First-principles data

[DFT (r2SCAN)] m-HfO₂, B_Hf, charge 0, C1 symmetry, local vibrational mode: the 2nd highest of 3 (remark: its lab check passed, but had no case like this): harmonic vibrational frequency shift on substituting ¹⁰B for the defect's ¹¹B = 38.2 cm⁻¹
[rev-vdW-DF2] dried amorphous SiO2, with strained, exposed Si and 1.4 free OH per nm², band of the antisymmetric deformation of CH3 bonded to Si (6 modes per cell) at the reacting site after the step O-H* + SiMe3(NMe2) → O-SiMe3* + HNMe2, 1.5 nm² cell (remark: not checked against measurements; one small patch, and a learned potential made the glass; the product may have lower forms): infrared intensity per cell for polarization perpendicular to the surface = 5.1 km/mol
[DFT (r2SCAN)] amorphous InGaZnO4 of low density (5.53 g/cm³), nearest metal to an H on metal at an O vacancy holding two H (charge 0) (remark: such values missed their lab check, which had only other elements; a learned potential made the glass; some sites aren't minima in HSE06): site-averaged magnitude of C_Q for ¹¹⁵In (6 sites with In in that position) = 388 MHz, smallest absolute ¹¹⁵In quadrupole coupling constant C_Q among 6 sites where the atom is In = 107 MHz, upper end of the range of ¹¹⁵In C_Q magnitudes at 6 indium sites = 612 MHz, 1σ spread in the magnitude of C_Q(¹¹⁵In) across 6 In sites = 207 MHz
[r2SCAN+rVV10//rev-vdW-DF2] Ru(0001) with adsorbed CH₃C(C)CHC(C)CH (remark: the same calculation in rev-vdW-DF2 missed its lab check): formation energy w.r.t. CH₄(g) + H₂(g) = 6.88 eV
[r2SCAN on r2SCAN+rVV10 geometries] unsupported 2-cation-layer slab model of the brookite TiO₂ (010) surface, orientation given in the axes of a 9.2 × 5.4 × 5.1 Å cell, both faces clean (remark: not checked against measurements; the film left that phase as it relaxed, and what it became depends on the search): surface excess energy per unit area relative to the parent crystal, averaged over both sides = 0.917 J m-2, unsigned vacuum potential jump ΔV_vac between opposite faces = 0.00 eV
[ωB97M-V/SMD//B3LYP-D4] the aqueous cleavage of the Si-N bond of Si(NH2)2F-NHSiH3 (a cluster model of silicon nitride) by H3PO4, 6 further explicit waters, etchant at 1 mol/L, an alternative to the lowest path found, associative path (remark: this method missed its lab check; ωB97M-V's Si-N barriers are far below those from measured etch rates): largest free energy barrier at 25 °C measured from the reactants or any preceding minimum = 30.9 kJ/mol
[r2SCAN+rVV10] layered hexagonal phase of Al₀.₆₇Sc₀.₃₃N with germanium on 6.25% of the cation sites and a compensating cation-vacancy concentration of 2.08% of those sites, constrained to stay flat, relaxed lattice parameters and positions (zero stress), one Al₂₈Sc₁₆Ge₃N₄₈ SQS, no configurational averaging (remark: not checked against measurements): E − Ewz = 100.1 meV per formula unit
[HSE06 on r2SCAN geometries] amorphous Ga-Zn mixed oxide with a molar Ga-to-Zn ratio of 2:1, Ga atom (bonded to 5 O; 3.96 Å from the defect) at an O vacancy (charge +2; the missing O was bonded to 3 Ga; nearest metals Ga at 2.0 Å, Ga at 2.2 Å, Ga at 2.4 Å, Zn at 3.1 Å and Ga at 3.1 Å) (remark: such values missed their lab check; a learned potential made the glass; the sign means little, as η is near 1): C_Q (e²qQ/h) of ⁷¹Ga = -18.5 MHz